At the ωB97M-V//ωB97X-D3(BJ) level, the gas-phase dissociation Pt(MeCp)Me3⁺ → PtMe3⁺ + MeCp (remark: not checked against measurements) shows a dissociation energy (T = 0 K) of 2.30 eV.

According to rev-vdW-DF2, H* on Rh(111) with 5.1 pre-adsorbed H* per nm² (1.57 nm² cell) has a Bader charge on the adsorbate (net) of -0.16 e, a work-function difference between the surface with and without the adsorbate of 0.00 eV and a highest-frequency harmonic mode of the adsorbate of 1105 cm⁻¹.

According to transition-state theory on optB88-vdW//r2SCAN+rVV10, HfCl4 adsorbed on a full inhibitor layer of aniline (bound by aniline → C6H6N* + ½ H2; 4.3 per nm²), less one molecule per cell, on bare (110) face of NiAl (0.92 nm² cell, gas at 10 Pa) (remark: not checked against measurements; with estimated vibrations) has a log10 of the equilibrium fractional coverage by the intact molecule at 250 °C, ignoring reactions of -5.8.

At the r2SCAN with semicore states level, an O atom (bonded to 3 Ga at 1.85 to 1.89 Å) in amorphous In-Ga oxide (In:Ga = 1:5) (defect-free, quenched sample 2) (remark: such values missed their lab check; a learned potential made the glass) shows a ¹⁷O quadrupole coupling constant (C_Q) of 4.54 MHz.